Task: estimate the optB86b-vdW result for L10 TaIr (110) (film 10.1 angstroms in thickness).
Answer: DOS within ~0.2 eV of E_F 1.044 states/eV per atom

Q: What does SevenNet-l3i5 (machine-learned potential) give for the V_Sb^{0} defect in Ga3AlP3Sb (R3m, #160) (pure-element reservoirs, 32-atom supercell)?
A: The E_f is 1.24 eV.

Task: estimate the r²SCAN result for Sc2IrPt3 (R-3m).
Answer: DOS within ~0.4 eV of E_F 0.845 states/eV per atom, Voigt–Reuss–Hill shear modulus 84.62 GPa, VRH Young's modulus 223.3 GPa, C11 334.6 GPa, C12 155.5 GPa and C13 132.5 GPa

Q: What does r²SCAN give for Ba2InO3Br (100) (P4/nmm, #129) (film 4.2 angstroms in thickness)?
A: The CBM depth below vacuum is 3.22 eV.

Task: estimate the GGA-PBEsol result for Y2HfGa2 (P4/mbm).
Answer: Voigt–Reuss–Hill shear modulus 53.92 GPa, VRH Young's modulus 133.1 GPa, C11 146.3 GPa, C12 54.83 GPa, C13 56.92 GPa and C33 124.3 GPa

Q: What does r²SCAN give for Ag2BiSbF8 (I4/mmm)?
A: The average electron effective mass is 0.50 m_0.

Q: What does r²SCAN give for Cr3Fe (R-3m)?
A: The polycrystalline longitudinal sound velocity is 7.108 km s⁻¹, the polycrystalline transverse sound velocity is 3.901 km s⁻¹ and the Θ_D (elastic) is 575.8 K.

Q: What does SevenNet-l3i5 (machine-learned potential) give for Lu8O8H7F (R3m, #160)?
A: The Voigt–Reuss–Hill shear modulus is 51.33 GPa, the VRH Young's modulus is 135.3 GPa, the ω_max(Γ) of the simulation cell is 1234 cm⁻¹, the enthalpy of mixing ΔH_mix from the R-3m end members LuOF and LuOH is 3.333 meV per atom, the Voigt-Reuss-Hill Poisson ratio ν_VRH is 0.318 and the polycrystalline longitudinal sound velocity is 4.609 km s⁻¹.